Computed values

Compound	Symmetry	System	Method	Remark	ΔE_sub [eV]
ordered Ga0.5Al0.5As0.5Sb0.5	R3m	As-site Ge (Ge_As), biaxially strained by +0.8% in the ordered crystal's own (0001) plane, 1 out of 7	DFT (PBE)	doubtful	1.02
ordered GaP0.5As0.5	P3m1	P-site Sn (Sn_P), 1-in-9 replacement	DFT (PBE)	doubtful	1.77
stannite Cu2ZnSnSe4	-	Sn-site Bi (Bi_Sn), 1-in-4 replacement	DFT (PBE)	-	0.79
ordered AlP0.4As0.6	R3m	Al-site Pb (Pb_Al) (site 3 of 5), 1-in-15 replacement	PBEsol+D3(BJ)	doubtful: it includes the strain energy of another functional's geometry	2.23